r2SCAN+rVV10 predicts that C12H34Cl2N2O2 (space group P-1) has an average C Bader charge of 0.15 e, an average H Bader charge of 0.13 e, an average O Bader charge of -1.24 e, an average N Bader charge of -1.04 e and an average Cl Bader charge of -0.78 e.

r²SCAN predicts that Sc2Ru3Cu (space group #166) has an average Sc Bader charge of 1.56 e, an average Ru Bader charge of -0.91 e and an average Cu Bader charge of -0.41 e.

r²SCAN gives GdIrCu (space group #74) an average Gd Bader charge of 1.45 e, an average Ir Bader charge of -1.26 e and an average Cu Bader charge of -0.19 e.

r2SCAN+rVV10 predicts that C17H14O8 (space group #2) has an average C Bader charge of 0.46 e, an average H Bader charge of 0.12 e and an average O Bader charge of -1.17 e.

r2SCAN+U gives PuNbO6 (space group R-3) an average Pu Bader charge of 2.88 e, an average Nb Bader charge of 2.92 e and an average O Bader charge of -0.97 e.

r²SCAN gives Ag2AuZn (space group #139) an average Ag Bader charge of 0.05 e, an average Au Bader charge of -0.61 e and an average Zn Bader charge of 0.51 e.

r²SCAN predicts that RaMg2H6 (space group P4/mmm) has an average Ra Bader charge of 1.42 e, an average Mg Bader charge of 1.67 e and an average H Bader charge of -0.79 e.

r²SCAN predicts that LiSnO(AsO4) (space group #15) has an average Li Bader charge of 0.91 e, an average Sn Bader charge of 2.68 e, an average As Bader charge of 2.87 e and an average O Bader charge of -1.29 e.

r2SCAN+rVV10 gives KAg3Te2 (space group #12) an average K Bader charge of 0.81 e, an average Ag Bader charge of 0.12 e and an average Te Bader charge of -0.59 e.

r2SCAN+U gives Rb2Ni3F8 (space group #12) an average Rb Bader charge of 0.92 e, an average Ni Bader charge of 1.48 e and an average F Bader charge of -0.78 e.

r²SCAN gives NaGaH3 (space group #14) an average Na Bader charge of 0.87 e, an average Ga Bader charge of 0.66 e and an average H Bader charge of -0.51 e.

r²SCAN gives L12 Ag3Au an average Ag Bader charge of 0.12 e and an average Au Bader charge of -0.36 e.

r²SCAN predicts that ordered Mg0.5Zn0.5Ni (space group #139) has an average Mg Bader charge of 1.58 e, an average Ni Bader charge of -0.74 e and an average Zn Bader charge of -0.09 e.

r²SCAN predicts that Sr2DyNbO6 (space group P21/c) has an average Sr Bader charge of 1.62 e, an average Dy Bader charge of 2.16 e, an average Nb Bader charge of 2.87 e and an average O Bader charge of -1.38 e.

r²SCAN predicts that Fe5NiSi2 (space group #115) has an average Fe Bader charge of 0.10 e, an average Ni Bader charge of -0.40 e and an average Si Bader charge of -0.05 e.

r²SCAN predicts that Ag3Sc3SnSe8 (space group #166) has an average Ag Bader charge of 0.46 e, an average Sc Bader charge of 1.81 e, an average Sn Bader charge of 1.39 e and an average Se Bader charge of -1.02 e.

r²SCAN gives CsAl2P5O16 (space group #7) an average Cs Bader charge of 0.93 e, an average Al Bader charge of 2.63 e, an average P Bader charge of 3.89 e and an average O Bader charge of -1.60 e.

r2SCAN+rVV10 predicts that C4H22Cl3O10Pr (space group P-1) has an average Pr Bader charge of 2.37 e, an average H Bader charge of 0.47 e, an average C Bader charge of 0.48 e, an average O Bader charge of -1.24 e and an average Cl Bader charge of -0.74 e.

r²SCAN gives WPt9Zn2 (space group #123) an average W Bader charge of 1.46 e, an average Pt Bader charge of -0.33 e and an average Zn Bader charge of 0.77 e.

r²SCAN predicts that Nb2CrB2 (space group #127) has an average Nb Bader charge of 1.19 e, an average Cr Bader charge of 0.25 e and an average B Bader charge of -1.31 e.

r2SCAN+rVV10 predicts that Cd(BF4)I (space group C2/m) has an average Cd Bader charge of 1.18 e, an average B Bader charge of 2.52 e, an average I Bader charge of -0.30 e and an average F Bader charge of -0.85 e.

r²SCAN gives Rh4B3 (space group R-3m) an average Rh Bader charge of -0.12 e and an average B Bader charge of 0.16 e.

r²SCAN predicts that Ca8Au3As2 (space group #65) has an average Ca Bader charge of 1.34 e, an average Au Bader charge of -2.10 e and an average As Bader charge of -2.23 e.

r2SCAN+rVV10 gives C18H10Cl6N4 (space group C2/c) an average C Bader charge of 0.29 e, an average H Bader charge of 0.12 e, an average N Bader charge of -1.27 e and an average Cl Bader charge of -0.21 e.